First-principles data

- (010) Mo1 Nb2 Ta1 W2 surface (space group Amm2, No. 38), 9.0 Å thick film: DFT-HSE06 calculated bandgap 0.0 eV
- F6 Fe1 Nb1 (space group Fm3̄m, No. 225), neutral iron on the niobium site, 32-atom simulation cell, with respect to the elemental phases: DFT-PBEsol formation energy 3.0 eV
- M-YTaO₄ (space group C2/c, No. 15), tantalum-site ruthenium, sublattice concentration 1/4: DFT-r2SCAN unit cell dimension a 6.896 Å, cell parameter along the b axis 10.93 Å, c-axis lattice parameter 5.039 Å, average bond length at the dopant site (4 nearest neighbors) 1.903 Å, relative variation of the volume per atom -0.525 %
- (112̄0) ordered Mg₀.₅Cd₀.₂₅Hg₀.₂₅Te surface (space group P3m1, No. 156), 4.6 Å thick film: DFT-r2SCAN E_surf 0.2 J m⁻²
- Mg4La5Al (space group P4/mmm): DFT-PBEsol mean density of states in a window of roughly ±0.4 eV centred on EF 0.955 states/eV per atom
- Cs2PdBi2 (space group Cmcm), (010) surface, 15.1 Å film: r2SCAN+D3(BJ) ionisation energy 2.4 eV
- L12 TaRh3 (space group Pm-3m): WC calculated bandgap 0.0 eV
- Ca5Ge3 (space group I4/mcm), Pb substituting for Ge (8-fold site), 1 in 12: HSEsol mean density of states in a window of roughly ±0.4 eV centred on EF 0.377 states/eV per atom
- InSiCN (space group P3m1): DFT-PBEsol bulk modulus B 172 GPa
- Ba1 Si2 (space group P6/mmm, No. 191), silicon-site zinc, sublattice concentration 1/24: PET-OMat-S (machine-learned potential) energy of substitution -0.4 eV
- ordered Sc₂AgIn₀.₅Al₀.₅ (space group R3̄m, No. 166): r2SCAN-L mean density of states in a window of roughly ±0.4 eV centred on EF 0.805 states/eV per atom
- (100) Au2 Pd5 V1 surface (space group I4/mmm, No. 139), 9.8 Å thick film: DFT-PBEsol average nearest-neighbor distance ⟨dNN⟩ 2.636 Å, distance between the top and bottom atomic planes of the slab 8.034 Å, shortest interatomic distance d_min 2.490 Å
- La2 O5 Si1 (space group P2₁/c, No. 14), silicon-site boron, sublattice concentration 1/4: vdW-DF-C09 (remark: doubtful: it includes the strain energy of another functional's geometry) energy of substitution 3.2 eV
- Bi1 Mg1 Pt6 (space group P4/mmm, No. 123), neutral native magnesium interstitial, 32-atom simulation cell, with respect to the elemental phases: DFT-r2SCAN formation energy 2.4 eV
- (100) Al2 B2 Mn3 surface (space group Cmmm, No. 65), 5.7 Å thick film: DFT-PBEsol average nearest-neighbor distance ⟨dNN⟩ 2.131 Å, distance between the top and bottom atomic planes of the slab 4.801 Å, shortest interatomic distance d_min 1.749 Å
- Al7 Cu1 Pt4 (space group R3m, No. 160): AM05 mean density of states in a window of roughly ±0.4 eV centred on EF 0.386 states/eV per atom
- (001) Ga1 Nb1 Zn1 surface (space group P4/nmm, No. 129), 13.6 Å thick film: r2SCAN+SOC mean density of states in a window of roughly ±0.2 eV centred on EF 0.465 states/eV per atom
- Cl1 F2 Na1 (space group R3̄m, No. 166): DFT-PBEsol calculated smallest valence-to-conduction band gap at the same k-point 2.482 eV
- N5 Nb1 Ti2 Zr2 (space group R3m, No. 160), neutral niobium on the zirconium site (site 2 of 2), 40-atom simulation cell, with respect to the elemental phases: r2SCAN+SOC formation energy 1.3 eV
- Au1 Cu1 Sn2 (space group P1, No. 1), neutral tin on the copper site (site 1 of 3), calculated in a cell of 24 atoms: HISS mean density of states in a window of roughly ±0.4 eV centred on EF 0.317 states/eV per atom
- (112̄0) As2 K2 Pb1 Sn1 surface (space group P3m1, No. 156), 4.2 Å thick film: DFT-PBEsol E_vac − E_CBM 2.6 eV
- (010) Mo1 Si1 Ta1 surface (space group Ima2, No. 46), 9.0 Å thick film: vdW-DF-cx work function φ 3.7 eV
- (110) Au1 Cu2 surface (space group I4/mmm, No. 139), 8.6 Å thick film: N12 work function φ 4.5 eV
- Mg2Ti4CN (space group P-3m1), P substituting for C, 1 in 4: OFR2 (remark: doubtful: it includes the strain energy of another functional's geometry) energy of substitution 0.9 eV
- Mg3Y3Cu2Zn (space group P31m): sX-LDA mean density of states in a window of roughly ±0.4 eV centred on EF 0.736 states/eV per atom
- Sc4CuAg3O8 (space group Imm2): DFT-r2SCAN density 5.302 g/cc, average nearest-neighbor distance ⟨dNN⟩ 2.031 Å, unit cell dimension a 3.218 Å, cell parameter along the b axis 24.30 Å, c-axis lattice parameter 5.566 Å, Cu–neighbour distance averaged over the 2 closest atoms 1.863 Å
- Zr2NbPd (space group P4/mmm), (110) surface, 4.7 Å film: DFT-HSE06 (remark: doubtful: it includes the strain energy of another functional's geometry) E_surf 1.7 J m⁻²
- K2Pb2AsSb (space group P3m1): HISS calculated widest band gap in the vicinity of the Fermi level 0.683 eV, calculated E_LUMO − E_HOMO 0.683 eV
- Ag2V3S6Te (space group P-62m), Cu substituting for Ag, 1 in 6: DFT-PBEsol energy of substitution 0.4 eV
- InGa2Al5N8 (space group Pmm2), neutral N vacancy (site 2 of 6), 32-atom cell, from the pure elements: DFT (LDA) (remark: doubtful: it includes the strain energy of another functional's geometry) formation energy 4.5 eV
- (110) Ni1 Se4 Y5 surface (space group I4/m, No. 87), 12.6 Å thick film: MACE-MPA-0 (machine-learned potential) E_surf 0.7 J m⁻²
- (010) Ag1 Cl6 Cr1 Tl2 surface (space group C2/m, No. 12), 13.8 Å thick film: DFT-HSE06 ionisation energy 7.5 eV